DFT results

Crystal; Space group; Case; Functional; Remark; Result
α-AlF3(01-12) with one added AlF3 unit; -; reaction Al(tfac)* + 2 F* → AlF2(tfac)(g) (tfac = trifluoroacetylacetonate) at the added Al atom (originally bonded to 5 F), 1.92 nm² cell; r2SCAN+rVV10; "not checked against measurements; a state may be metastable"; energy required for desorption of the etch product 3.03 eV
bare (-111) surface of monoclinic ZrO2; -; "band of the Hf-O stretch of O bonded to Hf and two Zr (mixed with the skeletal bend at Zr bonded to seven O; one mode per cell) at the reacting site after the step HfCl4 → HfCl3* + Cl*, 1.3 nm² cell"; rev-vdW-DF2; "such values missed their lab check in r2SCAN+rVV10; the product may have lower forms"; ν̃_harm 659 cm^-1
Ti(0001) with subsurface interstitial Cl; -; 1.9 Cl atoms/nm², most stable site 2.15 to 4.3 Å deep; rev-vdW-DF2; magnetic, but relaxed without spin; "height of Cl relative to the top atomic plane of the clean surface -3.23 Å; shortest Cl–Ti distance 2.31 Å; partial charge on Cl from Bader analysis -1.28 e"
self-trapped holes (a peroxide at charge +2) in amorphous Ga-Zn oxide (Ga:Zn = 1:2); -; on atoms within a few Å of an O site at the top of the valence band, originally bonded to Zn at 1.94 Å, Zn at 1.95 Å, Zn at 1.99 Å, Zn at 2.04 Å, Fermi level at the conduction band minimum, against the perfect film; DD-PBE0; "a learned potential made the glass; not checked against measurements, and a related check on crystals missed; one site in one model"; energy required to form the defect in charge state +2 5.80 eV
amorphous indium-zinc oxide (1:1 In:Zn); -; "O atom (bonded to 4 In; 2.62 Å from the defect) at interstitial H (charge -1; as H on metal; nearest metals In at 1.9 Å, In at 2.0 Å, In at 2.6 Å, In at 3.2 Å and In at 3.5 Å)"; LAK on r2SCAN geometries; "such values missed their lab check; a learned potential made the glass; usually not the lowest form at this charge"; C_Q (e²qQ/h) of ¹⁷O -2.32 MHz
conversion of adsorbed Ru(cymene)(chd) into adsorbed Ru(cyclo[C(CH(CH2)(CH3))CHCHC(CH3)CHCH])(chd) and adsorbed H on Ru(10-15) precovered with 5.9 CO per square nanometre; -; 1.69 nm² cell, chd: 1,3-cyclohexadiene, cymene: p-cymene; rev-vdW-DF2; -; "C-H bond length in the transition state (breaking bond) 1.57 Å; ν_imag of the transition state (magnitude, slab frozen) 869 cm^-1; net charge on the adsorbate at the saddle point (Bader partitioning) -0.24 e; ZPE correction to the forward barrier -0.11 eV"
conversion of adsorbed Mo(NH3)I3 to adsorbed Mo(NH2)(HI)I2 on Mo/N-terminated β-Mo2N(001); -; -; RPBE//rev-vdW-DF2; "this method puts whole depositions too far uphill; close to its periodic image, so may depend on the cell's size"; reaction energy E_rxn, non-interacting separate adsorbates 1.03 eV
the reaction Sc(N(CH3)2)* → Sc(CH3NCH2)* + H* on Sc/Si-terminated ScSi(010) (axes c < a < b); -; -; harmonic transition-state theory on r2SCAN+rVV10//rev-vdW-DF2; "the same calculation in rev-vdW-DF2 missed its lab check on barriers; the barrier may be too low, as DFT didn't follow the whole path"; "base-10 logarithm of the forward reaction rate constant in s⁻¹ at 200 °C 7.0; base-10 logarithm of the forward reaction rate constant in s⁻¹ at 300 °C 8.0; base-10 logarithm of the forward reaction rate constant in s⁻¹ at 400 °C 8.7; log10(k_rev/s⁻¹) at 300 °C, per site at unit coverages 2.8"
rhombohedral Pb2ZrTiO6; R3m, No. 160; point defect Er_Zr; DD-RSH-CAM; this charge state isn't settled; "minimum Er–O interatomic distance in charge state +3 2.15 Å; off-centre displacement of the Er atom at charge +3 0.27 Å; minimum Er–O interatomic distance in charge state -1 2.13 Å; off-centre displacement of the Er atom at charge -1 0.15 Å"
Re_2 cluster on the bare CoSi2(111) surface, Si-Co-Si trilayer termination; -; -; r2SCAN+rVV10; "this method missed its lab check; reactions weren't searched for, so a lower one may exist"; ΔE (surface-bond-breaking vs lowest-energy intact configuration) -3.00 eV
orthorhombic IrSi; Pnma, No. 62; Co diffusion by exchange with a vacancy, on Ir's site, paired with a vacancy of Ir, axes b < a < c; RPBE on r2SCAN geometries; the same calculation in r2SCAN missed its lab check; activation energy for diffusion with a frozen-in vacancy concentration 2.50 eV
amorphous Ga-Zn oxide (Ga:Zn = 5:1); -; "O atom (bonded to 3 Ga and 1 Zn; 2.40 Å from the defect) at an O vacancy (charge +2; the missing O was bonded to 2 Ga and 1 Zn; nearest metals Ga at 2.0 Å, Ga at 2.1 Å, Zn at 2.5 Å, Ga at 3.6 Å and Zn at 3.7 Å)"; HSE06 on r2SCAN geometries; "such values missed their lab check; a learned potential made the glass"; C_Q (e²qQ/h) of ¹⁷O -1.73 MHz
Ga2O3 with an amorphous structure; -; reaction Ga-O + NH3 → Ga-NH2 + H-O of one molecule with one Ga-O bond, at one 1.78 Å bond picked for a low transition state, with the attacked Ga bonded to 4 O, and the leaving O to 2 Ga at an angle of 140° to the bond; rev-vdW-DF2 on r2SCAN+rVV10 geometries; "not checked against measurements; a learned potential made the glass; other bonds change too; the search is unsure in glasses with a metal"; ΔE(free molecule + empty glass → pre-reaction complex) 0.06 eV
single Cu adatom on Ta(110) with Mg in a quarter of its top layer; -; -; transition-state theory on PBEsol with r2SCAN+rVV10's prefactor; "not checked against measurements; the added element's arrangement is assumed; the prefactor is assumed, and may be tenfold off"; "per-path rate constant for adatom exchange with a surface atom at 25 °C 1.2e-05 s⁻¹; per-path rate constant for adatom exchange with a surface atom at 100 °C 0.036 s⁻¹; per-path rate constant for adatom exchange with a surface atom at 250 °C 350 s⁻¹; per-path rate constant for adatom exchange with a surface atom at 400 °C 55000 s⁻¹"
2H-MoSe2:I (P63/mmc, [I] = 6.7×10²⁰ cm⁻³, 2.08% of Se sites); -; bulk layered crystal, periodic array of neutral dopants, at the undoped r2SCAN+rVV10 lattice, no spin-orbit coupling; LAK on r2SCAN+rVV10 geometries; "not checked against measurements; its carriers are neither clearly free nor bound"; "magnetic moment per dopant atom 0.79 μB; I local moment 0.02 μB; magnetic moment on the neighbours of I 0.75 μB"
diamond cubic Si; Fd-3m, No. 227; Bi_Si–Si_i center, net spin 0 μB at charge +1 and 1 μB at charge 0, in a metastable form at charge 0; r2SCAN; -; "configuration coordinate displacement ΔQ for the +1/0 transition 3.10 amu^½ Å; peak atomic displacement for the +1/0 charge-state pair 0.20 Å"